Simulation summary

- CuHg2AlSe4 (copper mercury aluminum selenide) (No. 121): PET-OMat-S (machine-learned potential) (remark: without LO-TO splitting) highest phonon wavenumber at q = 0 (without LO–TO splitting) 319 cm^-1
- Ti3Ir2NiAl2Si (No. 38): SevenNet-l3i5 (machine-learned potential) (remark: without LO-TO splitting) highest phonon wavenumber at q = 0 (without LO–TO splitting) 364 cm^-1
- SrMnCl4 (strontium manganese chloride) (No. 10), parallel spin alignment: DD-r²SCANH largest on-site spin moment 4.636 μB
- intermetallic Ir2ZnGa (No. 225): vdW-DF-cx bulk modulus 234 GPa
- C4H4N8O2 (No. 14), at p = 4.5 GPa: rVV10 calculated electronic band gap 1.9 eV
- Sc2IrNi2Pt (P1): HSE12s calculated electronic band gap 0.0 eV
- intermetallic FePd3Ag (No. 63): r2SCAN volume per atom 15 Å^3/atom
- NbSn3S2Se6 (No. 10), ε_[001] = -0.5%, uniaxial: rev-vdW-DF2 average DOS within approximately ±0.4 eV of the Fermi level 0.297 states/eV per atom, total energy per atom referenced to zero strain 0.198 meV/atom, σ_uniaxial (tensile > 0) -0.457 GPa
- MnNi6Hg (P-6m2), on the lattice of MnNi6Zn: PBEsol average DOS within approximately ±0.2 eV of the Fermi level 1.133 states/eV per atom, spin polarisation near the Fermi level -34.15 %, largest on-site spin moment 3.087 μB
- Sn4CGe3 (P3m1), +5.4% shear strain between [0001] and [1-100]: GFN1-xTB (tight binding) total energy per atom referenced to zero strain 0.932 meV/atom, shear stress 0.757 GPa
- La2PbTiO6 (lanthanum lead titanium oxide) (No. 146): SevenNet-0 (machine-learned potential) bulk modulus 87 GPa
- NbPd3Ge2 (niobium palladium germanide) (No. 194): AM05 average DOS within approximately ±0.4 eV of the Fermi level 0.694 states/eV per atom
- Mn3Ge (manganese germanide) (No. 221), [001], [110] shear strain component = +4.5%: r2SCAN average DOS within approximately ±0.2 eV of the Fermi level 0.618 states/eV per atom, mean magnitude of the group velocity on the Fermi surface 2.720 10⁵ m/s, spin polarisation near the Fermi level -36.89 %, largest on-site spin moment 3.106 μB [lab value: unstrained Mn3Ge (D0_19, P63/mmc): ordered moment 2.4 μB (for Mn, 77 K, composition Mn3.4Ge)]
- CuGaCl4 (copper gallium chloride) (No. 82): PET-MAD-S 1.6 (machine-learned potential) C44 12.95 GPa, Poisson's ratio (Voigt–Reuss–Hill average) 0.237, longitudinal sound velocity v_l (polycrystalline) 2.616 km/s, S-wave velocity of the polycrystalline material 1.536 km/s, Debye characteristic temperature from elastic data 173.5 K
- TaNbCN (No. 166): AM05 (remark: doubtful: it includes the strain energy of another functional's geometry) E_f -1.0 eV per atom
- Ti3Nb2C4 (titanium niobium carbide) (No. 12), (010) in-plane biaxial strain of -3.6%: r2SCAN a-axis lattice constant 9.862 Å, unit cell dimension b 3.176 Å, unit cell dimension c 7.282 Å, ρ 6.294 g/cc, mean NN distance 2.072 Å, shortest Nb–neighbor distance in the first coordination shell 2.112 Å
- ZrTiO4 (zirconium titanium oxide) (No. 113), ε_[001] = +2%, uniaxial: rigid-ion Morse (force field) volume per atom 12 Å^3/atom
- TlNiGaF6 (thallium nickel gallium fluoride) (No. 149): r2SCAN a-axis lattice constant 5.219 Å, unit cell dimension c 6.057 Å, ρ 5.192 g/cc
- MgV2S4 (magnesium vanadium sulfide) (No. 58): PET-OMat-S (machine-learned potential) volume per atom 17 Å^3/atom
- Cs2NaCoC6N6 (No. 225), (001) in-plane biaxial strain of +3.6%: r2SCAN (remark: doubtful) reciprocal of the direction-averaged inverse hole effective mass 5.034 m₀
- BiAs7S12 (No. 6), (010) in-plane biaxial strain of +1.6%: B3PW91 calculated minimum vertical band gap 2.143 eV
- WSe3 (tungsten selenide) (No. 127): PBEsol E_f 0.1 eV per atom
- intermetallic V2Mo (No. 194): SevenNet-0 (machine-learned potential) isotropic shear modulus μ (Hill approximation) 25.86 GPa, Hill-averaged Young's modulus 74.64 GPa, C11 242.0 GPa, C12 201.4 GPa, C13 206.7 GPa, C33 258.7 GPa
- Na2Se (sodium selenide) (No. 194): HSE12s calculated minimum vertical band gap 2.109 eV
- Ni2GeSi (No. 129), (001) in-plane biaxial strain of +1.5%: PET-OMat-S (machine-learned potential) volume per atom 13 Å^3/atom
- Li2ZnBr2I2 (No. 1): HSE06 bulk modulus 12 GPa
- InAl3SbAs3 (No. 25): BEEF-vdW calculated minimum vertical band gap 0.668 eV
- intermetallic Ti2Ga (No. 63): LDA calculated electronic band gap 0.0 eV
- HfV2C2 (hafnium vanadium carbide) (No. 166): PET-OMAD-S (machine-learned potential) volume per atom 11 Å^3/atom
- intermetallic Ti2NbCu6Al3 (No. 123), (001) in-plane biaxial strain of -0.5%: PET-OMat-S (machine-learned potential) total energy per atom referenced to zero strain 0.231 meV/atom, average of the two in-plane principal stresses (tension taken as positive) -0.529 GPa
- Zr3TaIn2C2 (zirconium tantalum indium carbide) (No. 156): HSE06 bulk modulus 143 GPa
- intermetallic CoAg7 (No. 225): rVV10 (remark: not the ground state) magnetic moment 0.2 μ_B/atom